crystal & symmetry & system & theory & remark & E$_{surf}$ [J m-2] \\
\hline
CaMgAl(10-10) slab & P-62m & 6.8 Å film & PBEsol & - & 0.96 \\
ordered LiBa$_{0.5}$Sr$_{0.5}$Sb(11-20) slab & P-3m1 & 4.8 Å film & LDA & doubtful: it includes the strain energy of another functional's geometry & 0.62 \\
Cu2PSe4 & I-42m & (101) surface, 4.8 Å film & PBEsol & - & 0.27 \\
Co$_{4}$AgAl$_{5}$(110) slab & P4/mmm & 6.0 Å film & SG4 & doubtful: it includes the strain energy of another functional's geometry & 2.23 \\
Cd2Hg2STe3 & R3m & (11-20) surface, 9.0 Å film & r2SCAN & - & 0.16 \\
Ni$_{5}$Ga$_{6}$(001) slab & Immm & 17.8 Å film & GAM & doubtful: it includes the strain energy of another functional's geometry & 1.51 \\
VTa$_{2}$NbC$_{4}$(11-20) slab & R3m & 4.6 Å film & HSE06 & doubtful: it includes the strain energy of another functional's geometry & 3.53 \\
ZrTi2C3 & I4/mmm & (110) surface, 6.7 Å film & BEEF-vdW & doubtful: it includes the strain energy of another functional's geometry & 1.58 \\
CrIr(101) slab & P4/mmm & 10.7 Å film & r2SCAN & doubtful & 1.85 \\
PdCo2Ge2 & P4/mbm & (100) surface, 6.8 Å film & PBEsol & - & 2.03 \\
TiRh$_{8}$(110) slab & I4/mmm & 22.8 Å film & HSE06 & doubtful: it includes the strain energy of another functional's geometry & 2.37 \\
Ta3Mo & Imma & (001) surface, 9.2 Å film & r2SCAN+SOC & doubtful: it includes the strain energy of another functional's geometry & 2.68 \\